Computed values

According to DFT-LDA, ZrV2O6 (Cm) (spins parallel) has a calculated band gap of 0.0 eV. At the GGA-PBEsol level, orthorhombic HfNb2O8W (Cmmm) shows a calculated band gap of 0.0 eV. At the HSE06 hybrid DFT level, tetragonal ordered Mg0.5Cd0.5Se (P4/mmm) shows a calculated band gap of 0.4 eV. Measurements on unstrained As2SiZn (chalcopyrite, I-42d) find a band gap of 1.7 eV (300 K, direct). At the PBEsol+D3(BJ) level, chalcopyrite As2SiZn ((110) biaxial strain, ε = -1.2%) shows a calculated band gap of 1.1 eV. According to HSE06 hybrid DFT, orthorhombic AgAl2Cu2Rh3 (Pmmm) has a calculated band gap of 0.0 eV. At the DFT-LDA level, orthorhombic AlCuSSe (I212121) ((010) biaxial strain, ε = +3%) shows a calculated band gap of 1.4 eV. According to HSE06 hybrid DFT, B3Al4As6P (Imm2) has a calculated band gap of 1.1 eV. At the PBEsol+D3(BJ) level, CdAl4Se7 (C2/c) shows a calculated band gap of 0.8 eV. At the GGA-PBEsol level, trigonal Cd5S2Te4Zn (P3m1) (remark: doubtful: the gap is so narrow that the bands may be crossed or inverted) shows a calculated band gap of 0.1 eV. According to HSE06 hybrid DFT, tetragonal Cu2FeGa3 (P4/mmm) has a calculated band gap of 0.0 eV. According to HSE06 hybrid DFT, hexagonal AlB2 (P6/mmm) (constrained to the MgB2 lattice) has a calculated band gap of 0.0 eV. At the r2SCAN meta-GGA level, orthorhombic HfMg3Pt6Ti2 (Cmmm) shows a calculated band gap of 0.0 eV. At the MGGAC level, orthorhombic CTe2 (Pbcn) shows a calculated band gap of 1.4 eV. According to TPSSh, cubic F3HLi4 (Pm-3m) ([111] axis strained uniaxially by +0.75%) has a calculated band gap of 8.3 eV. At the DFT-LDA level, LiPtNiGa (F-43m) shows a calculated band gap of 0.0 eV. At the GGA-PBEsol level, Cs2CaSnO4 (P1) shows a calculated band gap of 2.1 eV. According to HSE06 hybrid DFT, rhombohedral O6Si2SnZn (R3) (constrained to the SnZnGe2O6 lattice) has a calculated band gap of 4.1 eV. According to rMS-RPBEl, monoclinic Ba2Mg2Sb3 (C2/m) (ε = +1% along [001], all other strain components zero) has a calculated band gap of 0.4 eV. According to r2SCAN+rVV10, trigonal NiSb4Te7 (P-3m1) (at a pressure of 8 GPa) has a calculated band gap of 0.0 eV. At the GGA-PBEsol level, tetragonal Ca2GeSiSr2 (P-4m2) (at a pressure of 1.5 GPa) shows a calculated band gap of 0.3 eV. According to GGA-PBEsol, trigonal As2Hf3Sb2Zr (P-3m1) ((10-10) biaxial strain, ε = -1.5%) has a calculated band gap of 0.0 eV. At the HSE06 hybrid DFT level, Cu2GeSSe2 (Cmc21) shows a calculated band gap of 1.2 eV. At the PBE0 level, InGaB2As4 (P1) shows a calculated band gap of 1.6 eV. According to GGA-PBEsol, Li2MgSiS4 (I-4) (-1% biaxial strain in the (001) plane) has a calculated band gap of 3.4 eV.